Calculated properties

* ZnY₅Mg₄ in P4/mmm, (101) surface plane, 10.8 Å film: r2SCAN meta-GGA mean nearest-neighbour (NN) spacing 3.153 Å, height difference between the highest and lowest nuclei in the film 10.98 Å, minimum interatomic distance 2.901 Å
* HfZrVS6, Ta substituting for V in a sheet, 1 in 4: r2SCAN meta-GGA work function Φ 6.20 eV
* AlB2-type hafnium diboride, Ir_{Hf}, 1 in 8: HSE06 hybrid DFT electronic DOS in a window of about ±0.4 eV centered on the Fermi energy 0.157 states/eV per atom
* Bi₂Ba₄O in P2₁/m, neutral V_{Bi} (11-fold site), 28-atom cell: r2SCAN+D3(BJ) calculated largest energy gap near the Fermi level 0.334 eV, calculated highest occupied to lowest unoccupied eigenvalue gap 0.032 eV